Simulation summary

[DFT-PBE] rutile VO2 (space group P42/mnm), (100) surface, 4.5 Å film: work function = 5.18 eV [measured: VO2 (P21/c): work function = 4.81 eV]
[PBEsol+D3] BeAlB, (110) film, about 9 Å thick, with Zn for the outermost Al: work function = 4.96 eV
[PBE+D3] Mg3Zn4O7 (space group R3m), neutral O vacancy (site 4 of 7), 42-atom cell, from the pure elements (remark: doubtful: it includes the strain energy of another functional's geometry): formation energy = 5.50 eV
[DFT-PBEsol] Sr2GaTaO6 (space group I4/m): formation energy = -2.89 eV per atom
[DFT-PBEsol] titanium platinum silicide (TiPtSi) (space group Pnma), (010) slab, film thickness 7.6 Å: surface energy = 2.55 J/m²
[vdW-DF-cx] PdTeSe (space group P3m1), point defect I(Se), 1 out of 9: density of states within about 0.4 eV of the Fermi level = 0.451 states/eV per atom
[DFT-r2SCAN] HfPtSe₃Te, point defect P(Te) (next to 1 Hf and 2 Pt) in a sheet, 16.7% P-doped (remark: doubtful): work function = 5.23 eV
[DFT-r2SCAN] gaspéite (NiCO₃), point defect Zn(Ni), 1 out of 8: lattice constant a = 4.605 Å, lattice constant c = 14.66 Å, mean distance from the doped site to its 6 nearest neighbours = 2.096 Å, change in volume per atom = 0.709 %